Relaxed structures from a DFT study of Ga on Si's site next to Sc on Si's site in SiC (P63mc)

They can include metastable forms and reference structures, such as a clean host or a free molecule. Learned potentials proposed many of the starting structures, and made any amorphous part.

A periodic cell (C200GaScSi198, charge -1, net moment 1 μB), relaxed in DD-r2SCAN (15.1% exact exchange):
400
Lattice="15.3472 0 0 -7.6736 13.291 0 0 0 20.0951" pbc="T T T"
Si -0.001 0 0.002
Si 3.07 -0.001 0.003
Si 6.138 -0.001 0.002
Si 9.208 0 0
Si 12.277 0.001 0
Si -1.535 2.658 0
Si 7.674 2.658 0
Si 10.743 2.658 0
Si -3.07 5.316 0
Si 6.139 5.316 -0.002
Si 9.209 5.316 0
Si -4.604 7.976 0.002
Si -1.535 7.975 -0.001
Si -6.138 10.633 0.003
Si -3.07 10.633 0.003
Si 0 10.633 -0.001
C 0 0 1.884
C 3.07 0.001 1.885
C 6.138 0 1.885
C 9.209 0 1.883
C 12.278 0 1.883
C -1.535 2.658 1.883
C 1.533 2.66 1.878
C 4.606 2.661 1.876
C 7.675 2.659 1.882
C 10.743 2.658 1.883
C -3.069 5.316 1.883
C 0 5.315 1.879
C 3.07 5.317 1.879
C 6.139 5.316 1.88
C 9.209 5.316 1.882
C -4.604 7.976 1.885
C -1.534 7.973 1.88
C 1.536 7.974 1.877
C 4.604 7.974 1.879
C 7.672 7.972 1.876
C -6.139 10.632 1.885
C -3.068 10.632 1.885
C 0.002 10.633 1.88
C 3.07 10.634 1.879
C 6.136 10.634 1.878
Si 0.001 1.772 2.513
Si 3.07 1.778 2.505
Si 6.138 1.774 2.51
Si 9.208 1.772 2.513
Si 12.278 1.772 2.513
Si -1.534 4.43 2.512
Si 1.535 4.431 2.509
Si 4.605 4.431 2.509
Si 7.674 4.43 2.511
Si 10.743 4.43 2.513
Si -3.069 7.088 2.512
Si 0.002 7.087 2.507
Si 3.07 7.088 2.509
Si 6.139 7.088 2.509
Si 9.207 7.088 2.51
Si -4.601 9.749 2.522
Si -1.533 9.746 2.512
Si 1.537 9.745 2.507
Si 4.604 9.746 2.509
Si 7.669 9.743 2.505
Si -6.138 12.405 2.518
Si -3.07 12.402 2.522
Si 0 12.405 2.512
Si 3.07 12.405 2.512
Si 6.14 12.404 2.513
C 0.001 1.773 4.402
C 3.071 1.788 4.381
C 6.139 1.777 4.395
C 9.209 1.772 4.402
C 12.278 1.772 4.402
C -1.534 4.43 4.401
C 1.536 4.433 4.395
C 4.605 4.434 4.397
C 7.673 4.431 4.399
C 10.743 4.43 4.402
C -3.068 7.087 4.399
C 0.008 7.084 4.391
C 3.072 7.087 4.397
C 6.137 7.086 4.397
C 9.204 7.086 4.395
C -4.6 9.749 4.412
C -1.525 9.741 4.395
C 1.543 9.743 4.391
C 4.602 9.744 4.395
C 7.66 9.738 4.381
C -6.138 12.404 4.403
C -3.069 12.401 4.412
C 0.002 12.405 4.399
C 3.07 12.404 4.401
C 6.139 12.404 4.402
Si 3.07 0.021 5.02
Si 6.138 0.005 5.02
Si 9.208 -0.001 5.025
Si -1.533 2.658 5.024
Si 1.537 2.663 5.019
Si 4.604 2.663 5.021
Si 7.673 2.659 5.022
Si 10.743 2.658 5.024
Si -3.068 5.318 5.025
Si 0.003 5.316 5.02
Si 3.071 5.317 5.02
Si 6.139 5.317 5.022
Si 9.207 5.317 5.022
Si -1.525 7.968 5.015
Si 1.538 7.973 5.018
Si 4.604 7.973 5.02
Si 7.669 7.972 5.02
Si 10.739 7.973 5.02
Si 0.011 10.627 5.015
Si 3.071 10.63 5.02
Si 6.136 10.628 5.019
Si 9.19 10.622 5.02
Si -7.67 13.289 5.026
Si 4.605 13.29 5.024
Si -3.053 10.623 5.055
C 0.002 -0.001 6.911
C 6.142 0.015 6.892
C 9.211 0 6.909
C 12.278 0 6.908
C 3.07 0.12 6.863
C -1.534 2.658 6.908
C 1.527 2.679 6.902
C 4.615 2.678 6.905
C 7.676 2.662 6.904
C 10.744 2.658 6.907
C -3.068 5.314 6.909
C 0.005 5.313 6.902
C 3.071 5.319 6.904
C 6.139 5.316 6.905
C 9.206 5.312 6.904
C -1.508 7.946 6.886
C 1.542 7.971 6.902
C 4.603 7.972 6.904
C 7.662 7.956 6.905
C 10.732 7.964 6.892
C -2.97 10.575 6.935
C 0.038 10.625 6.886
C 3.075 10.63 6.902
C 6.117 10.629 6.902
C 9.104 10.573 6.863
Si 1.54 0.907 7.523
Si 4.601 0.901 7.522
Si 7.674 0.892 7.537
Si 10.744 0.886 7.536
Si 13.815 0.885 7.535
Si 0.001 3.55 7.533
Si 3.071 3.548 7.531
Si 9.208 3.544 7.535
Si 12.278 3.544 7.536
Si 6.142 3.55 7.533
Si -1.524 6.192 7.536
Si 1.537 6.201 7.533
Si 4.605 6.202 7.533
Si 7.67 6.197 7.533
Si 10.738 6.199 7.537
Si -3.049 8.799 7.519
Si 0.005 8.858 7.527
Si 3.071 8.859 7.533
Si 6.136 8.857 7.531
Si 9.194 8.856 7.522
Ga -4.63 11.534 7.467
Si -1.471 11.533 7.519
Si 1.549 11.515 7.536
Si 4.6 11.516 7.533
Si 7.658 11.504 7.523
C 1.509 0.926 9.422
C 4.607 0.888 9.426
C 7.694 0.922 9.427
C 10.747 0.888 9.426
C 13.807 0.889 9.426
C -0.001 3.544 9.425
C 3.072 3.548 9.426
C 6.141 3.549 9.427
C 9.21 3.544 9.425
C 12.278 3.54 9.426
C -1.512 6.167 9.426
C 1.539 6.2 9.425
C 4.605 6.202 9.425
C 7.671 6.198 9.426
C 10.722 6.167 9.427
C -3.065 8.641 9.351
C 0.003 8.859 9.419
C 3.073 8.858 9.425
C 6.137 8.857 9.426
C 9.208 8.857 9.426
C 1.577 11.517 9.426
C 4.604 11.52 9.425
C 7.626 11.522 9.422
C -1.342 11.625 9.351
C -4.925 11.704 9.432
Sc -3.13 10.668 9.872
Si 6.172 0.017 10.039
Si 9.213 0.001 10.042
Si 12.277 0 10.045
Si 15.339 0.005 10.044
Si -1.535 2.659 10.045
Si 4.609 2.663 10.047
Si 7.681 2.67 10.048
Si 10.743 2.658 10.045
Si -3.068 5.312 10.042
Si 0.008 5.307 10.048
Si 3.072 5.319 10.046
Si 6.138 5.317 10.047
Si 9.202 5.304 10.048
Si -1.53 7.943 10.036
Si 10.745 7.937 10.039
Si 1.534 7.975 10.043
Si 4.603 7.972 10.046
Si 7.672 7.969 10.047
Si 0.03 10.645 10.036
Si 3.082 10.631 10.048
Si 3.043 0.087 10.089
Si 1.529 2.68 10.051
Si 6.117 10.627 10.051
Si 9.12 10.612 10.089
C -0.002 0.001 11.931
C 6.14 0.005 11.932
C 9.208 0.001 11.93
C 12.277 0 11.931
C -1.535 2.659 11.931
C 1.534 2.666 11.937
C 4.604 2.663 11.935
C 7.673 2.663 11.935
C 10.742 2.659 11.931
C -3.07 5.316 11.93
C 0.002 5.317 11.935
C 3.069 5.318 11.933
C 6.138 5.317 11.933
C 9.204 5.315 11.935
C -1.535 7.974 11.929
C 1.534 7.975 11.93
C 4.602 7.974 11.933
C 7.67 7.973 11.935
C 10.739 7.972 11.932
C 0.001 10.634 11.929
C 3.07 10.631 11.934
C 6.132 10.629 11.937
C 3.066 0.022 11.961
C -3.082 10.64 12.043
C 9.188 10.625 11.961
Si 0 1.774 12.56
Si 3.069 1.785 12.577
Si 6.139 1.771 12.56
Si 9.207 1.772 12.558
Si 12.277 1.773 12.558
Si -1.535 4.433 12.558
Si 1.533 4.435 12.564
Si 4.604 4.433 12.561
Si 7.672 4.431 12.563
Si 10.742 4.432 12.558
Si -3.07 7.092 12.556
Si -0.005 7.093 12.558
Si 3.066 7.09 12.559
Si 6.137 7.088 12.561
Si 9.209 7.089 12.56
Si -4.599 9.749 12.574
Si 1.529 9.749 12.558
Si 4.599 9.745 12.564
Si 7.662 9.74 12.577
Si -1.551 9.756 12.558
Si -6.142 12.407 12.567
Si -3.069 12.399 12.574
Si -0.004 12.404 12.556
Si 3.067 12.404 12.558
Si 6.137 12.404 12.56
C 12.277 1.773 14.449
C -0.001 1.773 14.452
C 3.067 1.781 14.463
C 6.138 1.776 14.453
C 9.207 1.773 14.45
C -1.536 4.431 14.45
C 1.534 4.433 14.454
C 4.603 4.433 14.452
C 7.672 4.431 14.453
C 10.742 4.431 14.45
C -3.071 7.09 14.451
C 0 7.089 14.451
C 3.068 7.09 14.451
C 6.136 7.088 14.452
C 9.205 7.087 14.453
C -4.619 9.74 14.47
C -1.526 9.742 14.461
C 1.534 9.747 14.451
C 4.601 9.746 14.454
C 7.665 9.744 14.463
C -6.14 12.406 14.458
C -3.071 12.421 14.47
C -0.002 12.406 14.451
C 3.068 12.406 14.45
C 6.138 12.405 14.452
Si -0.001 0 15.073
Si 3.07 0.005 15.079
Si 6.138 0.004 15.076
Si 9.205 0 15.069
Si 12.276 0.001 15.07
Si -1.536 2.659 15.07
Si 1.532 2.662 15.075
Si 4.605 2.661 15.075
Si 7.673 2.659 15.071
Si 10.742 2.659 15.069
Si -3.071 5.319 15.069
Si -0.002 5.319 15.07
Si 3.068 5.318 15.071
Si 6.138 5.317 15.072
Si 9.207 5.317 15.071
Si -1.535 7.977 15.072
Si 1.532 7.976 15.069
Si 4.602 7.975 15.071
Si 7.671 7.972 15.075
Si 10.739 7.974 15.076
Si -3.071 10.634 15.062
Si -0.002 10.632 15.072
Si 3.066 10.633 15.07
Si 6.134 10.633 15.075
Si 9.204 10.63 15.079
C -0.002 0.001 16.958
C 3.066 0.002 16.962
C 6.14 0.002 16.961
C 9.208 0.001 16.955
C 12.277 0.001 16.955
C -1.536 2.659 16.955
C 1.532 2.66 16.959
C 4.604 2.66 16.959
C 7.674 2.659 16.956
C 10.743 2.659 16.954
C -3.071 5.316 16.955
C -0.002 5.317 16.955
C 3.069 5.317 16.955
C 6.138 5.317 16.956
C 9.208 5.316 16.956
C -1.536 7.973 16.958
C 1.533 7.975 16.955
C 4.603 7.975 16.955
C 7.673 7.974 16.959
C 10.742 7.972 16.961
C -3.071 10.634 16.955
C 0 10.635 16.958
C 3.068 10.634 16.955
C 6.136 10.635 16.959
C 9.205 10.634 16.962
Si 1.533 0.887 17.587
Si 4.604 0.886 17.586
Si 7.674 0.886 17.586
Si 10.742 0.887 17.583
Si 13.811 0.887 17.584
Si -0.002 3.546 17.584
Si 3.068 3.545 17.584
Si 6.14 3.545 17.584
Si 9.208 3.544 17.583
Si 12.277 3.545 17.583
Si -1.536 6.203 17.584
Si 1.533 6.203 17.582
Si 4.604 6.203 17.583
Si 7.674 6.202 17.584
Si 10.743 6.202 17.586
Si -3.07 8.862 17.584
Si -0.002 8.862 17.583
Si 3.068 8.862 17.582
Si 6.138 8.861 17.584
Si 9.208 8.861 17.586
Si -4.604 11.519 17.586
Si -1.537 11.519 17.584
Si 1.533 11.52 17.584
Si 4.602 11.52 17.583
Si 7.672 11.52 17.587
C 1.534 0.886 19.476
C 4.604 0.887 19.475
C 7.674 0.886 19.476
C 10.743 0.887 19.473
C 13.812 0.887 19.474
C -0.002 3.545 19.472
C 3.069 3.545 19.472
C 6.14 3.545 19.472
C 9.209 3.544 19.473
C 12.277 3.544 19.473
C -1.536 6.202 19.473
C 1.534 6.202 19.471
C 4.604 6.203 19.472
C 7.674 6.201 19.472
C 10.743 6.202 19.476
C -3.07 8.861 19.475
C 0 8.861 19.472
C 3.069 8.862 19.471
C 6.138 8.861 19.472
C 9.208 8.861 19.475
C -4.604 11.519 19.476
C -1.536 11.519 19.475
C 1.535 11.52 19.473
C 4.603 11.521 19.472
C 7.673 11.52 19.476
Si 1.533 2.659 20.093
Si 4.605 2.659 20.092
Si -0.001 5.316 20.093
Si 3.069 5.317 20.092
Si 1.534 7.975 20.091
Si 4.604 7.975 20.092
Si 7.673 7.974 20.092
Si 3.069 10.634 20.093
Si 6.137 10.634 20.093

A periodic cell (C200GaScSi198, charge -2), relaxed in DD-r2SCAN (15.1% exact exchange):
400
Lattice="15.3472 0 0 -7.6736 13.291 0 0 0 20.0951" pbc="T T T"
Si 3.069 0.001 0.001
Si 6.139 0.001 0.001
Si 9.208 0.001 0.001
Si 4.605 2.659 0
Si 7.672 2.659 0
Si 13.812 2.656 0.032
Si 3.071 5.316 0
Si 6.139 5.316 0
Si 9.207 5.316 0
Si -1.535 7.972 0.003
Si 1.536 7.973 0
Si 4.604 7.973 0
Si 7.673 7.973 0
Si 10.741 7.973 0
Si -3.07 10.632 0.001
Si 0 10.632 0.001
Si 6.139 10.63 -0.001
C 3.072 0 1.88
C 6.139 0 1.882
C 9.205 0 1.88
C 1.551 2.663 1.862
C 4.608 2.659 1.879
C 7.669 2.659 1.879
C 10.727 2.663 1.862
C 13.812 2.654 1.93
C 0.012 5.324 1.864
C 3.072 5.317 1.881
C 6.139 5.316 1.882
C 9.205 5.317 1.881
C 12.265 5.324 1.864
C -1.535 7.973 1.884
C 1.537 7.974 1.879
C 4.604 7.972 1.881
C 7.673 7.972 1.882
C 10.74 7.974 1.879
C -3.07 10.631 1.882
C 0 10.631 1.882
C 3.068 10.624 1.874
C 6.139 10.627 1.879
C 9.209 10.624 1.874
C 4.6 13.271 1.861
C 7.677 13.271 1.861
Si 0.044 1.743 2.513
Si 12.233 1.743 2.512
Si 3.074 1.774 2.518
Si 6.139 1.773 2.514
Si 9.203 1.774 2.518
Si 1.533 4.427 2.511
Si 4.604 4.43 2.514
Si 7.673 4.43 2.514
Si 10.744 4.427 2.511
Si -1.535 4.474 2.514
Si -3.075 7.089 2.518
Si 0.005 7.089 2.518
Si 3.07 7.087 2.514
Si 6.139 7.088 2.513
Si 9.208 7.087 2.514
Si -4.606 9.743 2.512
Si -1.535 9.744 2.514
Si 1.536 9.743 2.512
Si 4.604 9.745 2.513
Si 7.673 9.745 2.513
Si -6.134 12.394 2.511
Si -3.069 12.404 2.514
Si -0.001 12.404 2.514
Si 3.064 12.394 2.511
Si 6.139 12.405 2.512
C 0.215 1.644 4.32
C 12.063 1.644 4.32
C -1.535 4.661 4.325
C 3.117 1.772 4.404
C 6.139 1.771 4.402
C 9.161 1.772 4.404
C 1.534 4.429 4.399
C 4.607 4.432 4.403
C 7.67 4.432 4.403
C 10.743 4.429 4.399
C -3.093 7.124 4.403
C 0.023 7.124 4.403
C 3.072 7.089 4.403
C 6.139 7.088 4.402
C 9.205 7.089 4.403
C -4.601 9.742 4.399
C -1.535 9.749 4.401
C 1.531 9.742 4.399
C 4.603 9.742 4.401
C 7.674 9.742 4.401
C -6.103 12.354 4.385
C -3.062 12.4 4.399
C -0.008 12.4 4.399
C 3.033 12.354 4.385
C 6.139 12.404 4.396
Si 6.139 -0.001 5.022
Si 1.565 2.636 5.018
Si 10.712 2.636 5.018
Sc 13.812 2.64 4.952
Si 4.618 2.658 5.027
Si 7.659 2.658 5.027
Si 3.065 5.314 5.024
Si 6.139 5.318 5.024
Si 9.212 5.314 5.024
Si -3.069 5.35 5.019
Si -0.001 5.35 5.019
Si -4.61 7.985 5.026
Si -1.535 7.977 5.02
Si 1.54 7.985 5.026
Si 4.605 7.975 5.025
Si 7.672 7.975 5.025
Si -6.128 10.617 5.024
Si -3.069 10.631 5.021
Si -0.001 10.631 5.021
Si 3.058 10.617 5.024
Si 6.139 10.64 5.024
Si -7.624 13.258 5.015
Si -4.598 13.285 5.019
Si 1.528 13.285 5.019
Si 4.554 13.258 5.015
C 3.089 0 6.906
C 6.139 0.001 6.908
C 9.188 0 6.906
C 1.537 2.66 6.91
C 4.609 2.662 6.912
C 7.668 2.662 6.912
C 10.74 2.66 6.91
C -3.084 5.344 6.911
C 0.014 5.344 6.911
C 3.071 5.318 6.91
C 6.139 5.318 6.91
C 9.206 5.318 6.91
C -1.535 7.98 6.908
C 1.539 7.979 6.912
C 4.605 7.974 6.91
C 7.672 7.974 6.91
C 10.738 7.979 6.912
C -6.129 10.613 6.909
C -3.068 10.632 6.906
C -0.002 10.632 6.906
C 3.059 10.613 6.909
C 6.139 10.635 6.908
C -7.581 13.236 6.865
C 4.511 13.236 6.865
C -1.535 2.783 7.04
Si 1.535 0.877 7.523
Si 4.607 0.886 7.533
Si 7.67 0.886 7.533
Si 10.742 0.877 7.523
Ga 13.812 0.889 7.541
Si 3.063 3.541 7.535
Si 6.139 3.546 7.539
Si 9.214 3.541 7.535
Si -1.535 6.202 7.533
Si 1.535 6.21 7.536
Si 4.603 6.203 7.535
Si 7.674 6.203 7.535
Si 10.743 6.21 7.536
Si -3.07 8.861 7.533
Si 0 8.861 7.533
Si 3.067 8.86 7.538
Si 6.139 8.869 7.533
Si 9.21 8.86 7.538
Si -4.605 11.52 7.53
Si -1.535 11.52 7.532
Si 1.535 11.52 7.53
Si 4.59 11.527 7.524
Si 7.688 11.527 7.524
Si -0.011 3.563 7.551
Si 12.289 3.563 7.551
C 1.533 0.888 9.428
C 4.605 0.887 9.428
C 7.672 0.887 9.428
C 10.744 0.888 9.428
C 3.074 3.547 9.43
C 6.139 3.547 9.431
C 9.204 3.547 9.43
C -1.535 6.203 9.432
C 1.538 6.209 9.431
C 4.605 6.205 9.428
C 7.672 6.205 9.428
C 10.739 6.209 9.431
C -3.07 8.862 9.427
C 0 8.862 9.427
C 3.07 8.863 9.431
C 6.139 8.863 9.427
C 9.207 8.863 9.431
C -4.604 11.52 9.426
C -1.535 11.52 9.425
C 1.534 11.52 9.426
C 4.602 11.522 9.426
C 7.675 11.522 9.426
C 13.812 0.881 9.55
C 0.02 3.559 9.456
C 12.257 3.559 9.456
Si 3.063 0.004 10.043
Si 6.139 0.002 10.044
Si 9.214 0.004 10.043
Si -1.535 2.657 10.044
Si 1.534 2.66 10.049
Si 4.603 2.66 10.045
Si 7.674 2.66 10.045
Si 10.743 2.66 10.049
Si 3.069 5.318 10.045
Si 6.139 5.319 10.046
Si 9.208 5.318 10.045
Si -4.606 7.977 10.046
Si -1.535 7.973 10.045
Si 1.536 7.977 10.046
Si 4.605 7.978 10.045
Si 7.672 7.978 10.045
Si -6.144 10.639 10.043
Si -3.071 10.635 10.043
Si 0.001 10.635 10.043
Si 3.074 10.639 10.043
Si 6.139 10.643 10.038
Si 12.287 0.008 10.061
Si 15.337 0.008 10.061
Si 0.004 5.317 10.054
Si 12.273 5.317 10.054
C 3.071 0 11.934
C 6.139 0.001 11.932
C 9.206 0 11.934
C -1.535 2.672 11.949
C 1.538 2.657 11.94
C 4.604 2.659 11.933
C 7.673 2.659 11.933
C 10.739 2.657 11.94
C -3.07 5.324 11.942
C 0 5.324 11.942
C 3.069 5.318 11.933
C 6.139 5.318 11.933
C 9.208 5.318 11.933
C -4.604 7.978 11.934
C -1.535 7.978 11.934
C 1.534 7.978 11.934
C 4.604 7.976 11.932
C 7.673 7.976 11.932
C -6.137 10.635 11.933
C -3.069 10.634 11.931
C -0.001 10.634 11.931
C 3.067 10.635 11.933
C 6.139 10.636 11.931
C -7.662 13.287 11.954
C 4.592 13.287 11.954
Si -0.003 1.774 12.562
Si 3.068 1.772 12.561
Si 6.139 1.773 12.558
Si 9.209 1.772 12.561
Si 12.28 1.774 12.562
Si -1.535 4.434 12.567
Si 1.533 4.43 12.56
Si 4.603 4.431 12.558
Si 7.674 4.431 12.558
Si 10.744 4.43 12.56
Si -3.07 7.091 12.562
Si 0 7.091 12.562
Si 3.069 7.09 12.558
Si 6.139 7.091 12.557
Si 9.208 7.09 12.558
Si -4.605 9.749 12.558
Si -1.535 9.749 12.558
Si 1.535 9.749 12.558
Si 4.604 9.751 12.556
Si 7.673 9.751 12.556
Si -6.137 12.406 12.567
Si -3.07 12.407 12.557
Si 0 12.407 12.557
Si 3.067 12.406 12.567
Si 6.139 12.41 12.562
C 6.139 1.772 14.45
C 4.604 4.431 14.449
C 7.673 4.431 14.449
C 3.069 7.09 14.449
C 6.139 7.089 14.449
C 9.208 7.09 14.449
C -4.603 9.748 14.45
C 1.533 9.748 14.45
C 4.603 9.748 14.449
C 7.674 9.748 14.449
C 0 1.774 14.456
C 3.07 1.772 14.454
C 9.207 1.772 14.454
C 12.277 1.774 14.456
C -1.535 4.435 14.459
C 1.535 4.432 14.453
C 10.743 4.432 14.453
C -3.07 7.091 14.454
C 0 7.091 14.454
C -1.535 9.748 14.45
C -6.135 12.404 14.458
C -3.069 12.405 14.45
C -0.001 12.405 14.45
C 3.065 12.404 14.458
C 6.139 12.405 14.455
Si 0 0.001 15.072
Si 3.071 0 15.073
Si 6.139 0 15.07
Si 9.207 0 15.073
Si 12.277 0.001 15.072
Si -1.535 2.66 15.073
Si 1.534 2.659 15.073
Si 4.604 2.658 15.07
Si 7.673 2.658 15.07
Si 10.744 2.659 15.072
Si -3.07 5.318 15.074
Si 0 5.318 15.074
Si 3.069 5.317 15.069
Si 6.139 5.317 15.069
Si 9.208 5.317 15.069
Si -4.604 7.976 15.07
Si -1.535 7.976 15.072
Si 1.534 7.976 15.07
Si 4.604 7.976 15.068
Si 7.673 7.976 15.068
Si -6.138 10.633 15.071
Si -3.069 10.634 15.07
Si -0.001 10.634 15.07
Si 3.068 10.633 15.071
Si 6.139 10.634 15.069
C 0 0 16.957
C 3.071 0 16.956
C 6.139 0 16.954
C 9.206 0 16.956
C 12.278 0 16.957
C -1.535 2.658 16.957
C 1.535 2.659 16.957
C 4.605 2.658 16.953
C 7.672 2.658 16.953
C 10.742 2.659 16.957
C -3.071 5.316 16.958
C 0.001 5.316 16.958
C 3.071 5.317 16.951
C 6.139 5.317 16.953
C 9.207 5.317 16.951
C -4.605 7.975 16.953
C -1.535 7.975 16.955
C 1.535 7.975 16.953
C 4.604 7.974 16.952
C 7.673 7.974 16.952
C -6.138 10.631 16.954
C -3.069 10.633 16.955
C -0.001 10.633 16.955
C 3.068 10.631 16.954
C 6.139 10.63 16.951
Si 1.535 0.886 17.585
Si 4.604 0.886 17.584
Si 7.673 0.886 17.584
Si 10.742 0.886 17.585
Si 13.812 0.888 17.589
Si -0.002 3.543 17.59
Si 3.071 3.545 17.581
Si 6.139 3.545 17.583
Si 9.207 3.545 17.581
Si 12.28 3.543 17.59
Si -1.535 6.203 17.585
Si 1.536 6.203 17.582
Si 4.604 6.202 17.583
Si 7.673 6.202 17.583
Si 10.741 6.203 17.582
Si -3.07 8.86 17.585
Si 0 8.86 17.585
Si 3.07 8.86 17.583
Si 6.139 8.86 17.583
Si 9.208 8.86 17.583
Si -4.604 11.519 17.584
Si -1.535 11.519 17.585
Si 1.534 11.519 17.584
Si 4.604 11.517 17.581
Si 7.673 11.517 17.581
C 1.536 0.885 19.469
C 4.605 0.886 19.472
C 7.672 0.886 19.472
C 10.741 0.885 19.469
C 13.812 0.886 19.477
C -0.002 3.542 19.478
C 3.074 3.546 19.466
C 6.139 3.545 19.47
C 9.204 3.546 19.466
C 12.279 3.542 19.478
C -1.535 6.202 19.471
C 1.539 6.203 19.466
C 4.605 6.202 19.471
C 7.672 6.202 19.471
C 10.738 6.203 19.466
C -3.07 8.859 19.473
C 0 8.859 19.473
C 3.07 8.858 19.469
C 6.139 8.858 19.47
C 9.207 8.858 19.469
C -4.604 11.518 19.472
C -1.535 11.518 19.473
C 1.534 11.518 19.472
C 4.604 11.512 19.465
C 7.673 11.512 19.465
Si 1.54 2.66 20.091
Si 10.737 2.66 20.091
Si 0.005 5.317 20.092
Si 12.273 5.317 20.092
Si 3.07 10.629 20.093
Si 9.207 10.629 20.093
Si 4.604 13.283 20.091
Si 7.673 13.283 20.091
